| Crystal | Space group | Case | Method | Result |
|---|---|---|---|---|
| NaLa2OsO6 | P21/c | (010) surface, ending in O over O and La | DFT (r2SCAN) | moment within spheres of topmost atoms (Os) 1.15 μB |
| C16H12CoN6S2(201) | C2/c | terminated by H over S (out of C2HNS), H (out of C2HNS), C (out of CH), C2H, H (out of CHN), a half layer of H2N2, CN (out of CHN), C, H (out of CH), C, H, C2NS (out of C2HNS), Co, C2HN (out of C2HNS) and C | r²SCAN+rVV10 | moment within spheres of topmost atoms (Co) 2.43 μB |
| SnMoF5(110) | C2/c | terminated by Sn over 2 F | r²SCAN+U | moment within spheres of topmost atoms (Mo) 1.74 μB |
| LiRhF6(10-14) | R-3 | terminated by F over F | DFT (r2SCAN) | moment within spheres of topmost atoms (Rh) 1.02 μB |